Calculated properties

Compound, Symmetry, Functional, Incompressibility [GPa], observed
As2S9, "R32, #155", r²SCAN, 4, -
Y3CuO6, P-1, r²SCAN, 151, -
Hf3Pt2C2, R-3m, r²SCAN, 194, -
Mg2ZnWN4, "Pmn21, #31", r2SCAN+rVV10, 143, -
Sc2Te2Se, "Immm, #71", r²SCAN, 44, -
Zn11SiTe8Se4, "P1, #1", r2SCAN+rVV10, 49, -
Sr6Mo5O20(AsO4), "P-1, #2", r²SCAN, 73, -
ordered Ba0.2Sr0.8O, "R-3m, #166", r²SCAN, 87, -
ordered Ta0.5Nb0.5, "Cmmm, #65", r²SCAN, 189, -
KAlO(TeO3), "Cmc21, #36", r²SCAN, 31, -
HfVP, Pnma, r²SCAN, 195, -
Tl6W2TeO18, P42/mnm, r2SCAN+rVV10, 153, -
Pb3MgSe4, "Cmmm, #65", r2SCAN+rVV10, 57, -
Sc3CoC4, "Immm, #71", r²SCAN, 183, -
LaAg3Sb2S6, "R3, #146", r2SCAN+rVV10, 23, -
Be4ZrN4, C2/c, r²SCAN, 194, -
La3VO7, "P63, #173", r²SCAN, 109, -
ZnGa2GeN4, "I-4, #82", r²SCAN, 193, -
BaBi4Ti4O15, "P1, #1", r²SCAN, 95, -
LaNi2Ir3, "Amm2, #38", r²SCAN, 206, -
CsK2Bi2ScO6, P-3, r²SCAN, 39, -
La2Ru2Sn, "C2/c, #15", r²SCAN, 89, -
SiO2, C2/m, r²SCAN, 38, SiO2 (amorphous): bulk modulus 36.5 GPa (isothermal)
Ca10(O2)(PO4)6, P-3, r²SCAN, 96, -